Simulation summary

Calculations on Sb substituting for As in Sc4GeAsTe2 [P2/m] (1 in 4) with DFT (PBEsol) yield an energy of substitution of 1.07 eV.

With DFT (PBEsol), we obtain for tetragonal Cr$_{2}$Co$_{5}$Ni [I4/mmm] (remark: doubtful) a density of states within about 0.4 eV of the Fermi energy of 1.161 states/eV per atom, a spin polarization near the Fermi level of -50.98 %, a Hill shear modulus of 159.5 GPa, a VRH Young's modulus of 388.6 GPa, a maximum atom-resolved spin moment of 1.552 μB and a ΔH$_{mix}$ relative to CrNi$_{3}$ (Pm$\bar{3}$m) and CrCo$_{3}$ (Pm$\bar{3}$m) of 6.411 meV per atom.

With DFT (PBEsol), we obtain for the (100) surface of Nb3WMo2 [Cmmm] (9.0 Å film) (remark: doubtful: the cells may differ in a second way, such as a distortion that only some of them made, so their differences needn't come from the stated change) a vacuum work function of 4.53 eV.

With r2SCAN+SOC, we obtain for the point defect $\mathrm{v_{Cs}}^{0}$ in tetragonal CsCu$_{4}$S$_{3}$ [P4/mmm] (32-atom cell, from the pure elements) (remark: doubtful: it includes the strain energy of another functional's geometry) a defect formation enthalpy ΔH$_{f}$ of 2.55 eV.

With DFT (PBEsol), we obtain for Si substituting for Sb (next to 1 Al, 1 Ga and 2 In) in InGaAlSb3 [Cm] (1 in 18) a calculated widest gap in the density of states around E$_{F}$ of 0.338 eV and a calculated energy gap between occupied and unoccupied states of 0.000 eV.

Calculations on the point defect $\mathrm{Pt_{Cu}}^{0}$ (site 4 of 4) in tetragonal Pt$_{2}$AuCu$_{9}$ [P4/mmm] (48-atom cell, from the pure elements) with SevenNet-0 (machine-learned potential) yield a defect formation enthalpy ΔH$_{f}$ of -0.23 eV.

With HSE12s, we obtain for a scheelite-type LiScF$_{4}$(001) slab (12.5 Å film) an ionization potential (IP) of 11.40 eV.

Calculations on a trigonal Sr$_{3}$SSe$_{2}$(11$\bar{2}$0) slab [P$\bar{3}$m1] (8.7 Å film) with HISS (remark: doubtful: it includes the strain energy of another functional's geometry) yield a γ$_{surf}$ of 0.81 J/m^2.

Calculations on the point defect $\mathrm{Cd_{Na}}$ in tetragonal NaMgSb [P4/nmm] (6.25% Cd) with hybrid DFT (HSE06) (remark: doubtful) yield a total magnetic moment per cell of 1 μB.

With hybrid DFT (HSE06), we obtain for Ge3C [Imm2] a density of states within about 0.2 eV of the Fermi energy of 0.123 states/eV per atom.

Calculations on a monoclinic YHOSe(010) slab [P2$_{1}$/m] (11.8 Å film) with DFT (PBEsol) yield an E$_{vac}$ − E$_{CBM}$ of 2.56 eV.

With rev-vdW-DF2, we obtain for a tetragonal Rh$_{4}$PdAl$_{5}$(110) slab [P4/mmm] (8.3 Å film) a density of states within about 0.2 eV of the Fermi energy of 0.484 states/eV per atom.

With rev-vdW-DF2, we obtain for the (101) surface of Rb2PdBr4Cl2 [I4/mmm] (11.8 Å film) (remark: doubtful: it includes the strain energy of another functional's geometry) a γ$_{surf}$ of 0.17 J/m^2.

Calculations on a neutral W vacancy (10-fold site) in NbW2S3Te3 [Cm] (27-atom cell, from the pure elements) with r2SCAN+rVV10 yield a defect formation enthalpy ΔH$_{f}$ of 3.41 eV.

Calculations on a monoclinic La$_{2}$PdNiCu(010) slab [P2$_{1}$/m] (8.3 Å film) with HSEsol yield a density of states within about 0.2 eV of the Fermi energy of 0.549 states/eV per atom.

Calculations on the point defect $\mathrm{Mn_{Re}}$ (6-fold site) in C14 Laves phase TmRe$_{2}$ (1 in 24) with PET-OMat-S (machine-learned potential) yield an energy of substitution of 0.39 eV.

With DFT (r2SCAN), we obtain for orthorhombic TiVMo$_{2}$Pd$_{2}$ [Imma] a mean Ti–neighbor distance (14 nearest neighbors) of 2.865 angstrom.

With DFT (PBEsol), we obtain for the point defect $\mathrm{v_{Cu}}^{0}$ in tetragonal Pt$_{2}$Pd$_{9}$Cu [P4/mmm] (48-atom cell) a density of states within about 0.4 eV of the Fermi energy of 1.526 states/eV per atom.

Calculations on a hexagonal Ta$_{3}$Te$_{4}$(0001) slab [P6$_{3}$/m] (7.1 Å film) with DFT (PBEsol) yield a vacuum work function of 4.53 eV.

Calculations on the point defect $\mathrm{Ga_{Sn}}$ in trigonal SnPtS$_{2}$Te$_{2}$ [P3m1] (25% Ga) with r2SCAN+D3(BJ) yield an a of 3.808 angstrom, a unit cell dimension c of 11.63 angstrom, a mean distance between the dopant and its 6 nearest neighbours of 2.546 angstrom and a volumetric strain based on volume per atom of -3.711 %.

Calculations on the point defect $\mathrm{Si_{i}}^{0}$ in monoclinic SiTe$_{2}$ [C2/c] (36-atom cell, Te-rich) with DFT-LDA (remark: doubtful: it includes the strain energy of another functional's geometry) yield a defect formation enthalpy ΔH$_{f}$ of 0.96 eV.

Calculations on the point defect $\mathrm{Bi_{Sb}}$ in rhombohedral La$_{3}$Mn$_{2}$Sb$_{3}$O$_{14}$ [R$\bar{3}$m] (1 in 6) with DFT (PBEsol) (remark: doubtful: this method may have relaxed the cell to another structure than the given one) yield a calculated widest gap in the density of states around E$_{F}$ of 0.480 eV and a calculated energy gap between occupied and unoccupied states of 0.000 eV.

With DFT (r2SCAN), we obtain for a (10$\bar{1}$0) slab of Ti$_{6}$CuTe$_{2}$ (about 12 Å thick (on the ordered crystal's own axes), with V for the outermost Ti) a net magnetic moment μ of 0.40 μB/atom.

With hybrid DFT (HSE06), we obtain for a tetragonal W$_{2}$CoPt(100) slab [I4/mmm] (7.5 Å film) a vacuum work function of 4.63 eV.

With DFT (PBEsol), we obtain for a hexagonal Tl$_{3}$OAt(11$\bar{2}$0) slab [P6$_{3}$/mmc] (10.8 Å film) an ionization potential (IP) of 4.66 eV.

Calculations on orthorhombic Zr$_{6}$AlCrO$_{2}$ [Amm2] with vdW-DF3-opt1 yield a V/N of 16.5 Å^3/atom.

Calculations on a tetragonal Sc$_{4}$PdAg$_{3}$(110) slab [P4/mmm] (7.1 Å film) with hybrid DFT (HSE06) yield a vacuum work function of 3.46 eV.

Calculations on the point defect $\mathrm{v_{Zn}}^{0}$ (site 2 of 3) in monoclinic MgCdZn$_{3}$O$_{5}$ [Cm] (30-atom cell) with AM05 yield a total magnetic moment per cell of 2 μB and a maximum atom-resolved spin moment of 0.296 μB.

With HISS, we obtain for a (010) slab of AlCu (about 8 Å thick (on the ordered crystal's own axes)) (remark: doubtful) a density of states within about 0.2 eV of the Fermi energy of 0.287 states/eV per atom.

With DFT-LDA, we obtain for the point defect $\mathrm{Mo_{As}}$ in monoclinic NaH$_{4}$AsO$_{5}$ [P2$_{1}$/m] (1 in 4) a total magnetic moment per cell of 1 μB and a maximum atom-resolved spin moment of 0.742 μB.

With hybrid DFT (HSE06), we obtain for the point defect $\mathrm{v_{Pd}}^{0}$ in triclinic Ba$_{3}$PdSn$_{3}$ [P$\bar{1}$] (28-atom cell, from the pure elements) (remark: doubtful: it includes the strain energy of another functional's geometry) a defect formation enthalpy ΔH$_{f}$ of 1.87 eV.

With DFT (PBEsol), we obtain for a tetragonal FrCdP(100) slab [P4/nmm] (11.2 Å film) an ionization potential (IP) of 3.04 eV.